Computed values

formula, system, theory, Bader partial charge on the reacting W atom in the transition-state structure [e], Bader partial charge on the reacting C atom in the transition-state structure [e], Bader partial charge on the reacting H atom in the transition-state structure [e]
clean (110) surface of tungsten, "reaction CoCp2 → C10H9Co* + H* (by C-H scission; CoCp2 = bis(cyclopentadienyl)cobalt), simulation cell cross-section 1.13 nm²", r2SCAN+rVV10, 0.34, -0.50, 0.01